{"formula": "Al2PAs", "sg": "P3m1", "xc": "HSE03", "theoretical band gap [eV]": 2.23}